HSE06+D3(BJ) predicts that tantalum diselenide (TaSe2) in #166 (under uniaxial strain of -2.25% in the [11-20] direction) (remark: without LO-TO splitting) has a top optical phonon of 294 cm-1.

PET-OMAD-S (machine-learned potential) gives HfTaNbSi6 in #3 (remark: without LO-TO splitting) a top optical phonon of 379 cm-1.

LDA+U predicts that CsZnCdBO3Cl2 in R3 has a mean electron mass of 0.51 m_e.

PBEsol gives In2HfO5 in #63 a hole mass (harmonic mean over directions) of 1.484 m_e, a shear modulus (Hill average) of 51.14 GPa, a Young's modulus (Hill average) of 138.5 GPa, a Poisson's ratio (Hill average) of 0.354 and a longitudinal speed of sound in a polycrystal of 5.643 km/s.

r²SCAN predicts that Ti3Mo2Zn in #65 has an energy of formation of -0.17 eV/atom.

r²SCAN gives GaAl2N3 in #71 (uniaxially strained by -2.4% along [010], zero transverse strain) an energy relative to the unstrained cell of 7.610 meV/atom and a uniaxial stress, positive in tension of -11.97 GPa.

HSE06 gives Ta5Ru in #65 (under uniaxial strain of +1.5% in the [100] direction) a calculated band gap of 0.00 eV.

PET-OMat-S (machine-learned potential) gives Li2ZnSnSTe3 in #8 a bulk modulus of 30 GPa.